At the HSE level, ZnRh2O4 [Fd-3m] shows a calculated smallest direct gap of 2.905 eV. In experiments on ZnRh2O4 (Fd-3m), the band gap is 2.1 eV (normal spinel, approximate; ligand-field gap). At the DD-r2SCANH level, orthorhombic MgZn3Se3Te [Amm2] shows a calculated smallest direct gap of 2.645 eV. At the DD-r2SCANH level, cubic Mg3HgS4 [P-43m] (uniaxial strain ∥ [001]: -2.25%, transverse dimensions constant) shows a calculated smallest direct gap of 3.589 eV. According to HSE, rhombohedral Li4CdN2 [R-3m] has a calculated smallest direct gap of 2.424 eV. According to HSE, rhombohedral Ga4Al3N7 [R3m] has a calculated smallest direct gap of 3.608 eV. According to GGA-PBEsol, monoclinic YScO4 [Cm] has a calculated smallest direct gap of 3.589 eV. At the HSE level, monoclinic Li4Sr3SnPbN6 [Cm] shows a calculated smallest direct gap of 2.063 eV. At the r2SCAN+D3(BJ)+SOC level, trigonal TiPtS2Se2 [P3m1] shows a calculated smallest direct gap of 0.358 eV. At the HSE level, hexagonal KBrI2 [P6_3/mmc] shows a calculated smallest direct gap of 2.576 eV. According to B3LYP, cubic CTe2 [Pa-3] (under 1.5 GPa) has a calculated smallest direct gap of 2.014 eV. According to PBEsol+D3(BJ), tetragonal Li5PS [P4/mmm] has a calculated smallest direct gap of 2.014 eV. At the HSE level, tetragonal AlPS4 [I-4] (+1.5% biaxial strain in (001), no Poisson relaxation) shows a calculated smallest direct gap of 3.852 eV. According to MN15, trigonal Ca3Cu2Zn2P4 [P-3m1] (-4.5% [0001] uniaxial strain) has a calculated smallest direct gap of 2.541 eV, an energy relative to the unstrained cell of 13.66 meV/atom and a uniaxial stress, positive in tension of -4.645 GPa. According to TASK, Mg2Cd3S3Te2 [R3m] has a calculated smallest direct gap of 1.575 eV. At the Hartree-Fock level, Ga2Al5As2Sb5 [R3m] (+1.2% uniaxial strain along [0001]) shows a calculated smallest direct gap of 6.106 eV. According to r²SCAN, rhombohedral ZnIn4P4S [R3m] has a calculated smallest direct gap of 0.982 eV. At the r2SCAN+SOC level, trigonal Pb5ZnSe2Te4 [P3m1] shows a calculated smallest direct gap of 0.824 eV. At the HSE level, trigonal Rb2HfF6 [P-3m1] shows a calculated smallest direct gap of 9.549 eV. At the ωB97X level, trigonal GeSi2 [P-3m1] (under 1.5 GPa) shows a calculated smallest direct gap of 6.242 eV. At the AM05 level, orthorhombic Cu2InGaO4 [Pmma] shows a calculated smallest direct gap of 0.623 eV. According to DFT-LDA, tetragonal Ba3PtO4 [I4/mmm] has a calculated smallest direct gap of 1.655 eV. According to mBEEF, MgCN2 [R-3m] (-1% biaxial strain in the (11-20) plane) has a calculated smallest direct gap of 5.522 eV. At the RS-DDH level, Ba2TlIO6 [R3] (on the lattice of Sr2TlIO6) shows a calculated smallest direct gap of 3.649 eV. At the DSH level, rhombohedral BaB2HfO6 [R-3] shows a calculated smallest direct gap of 8.712 eV.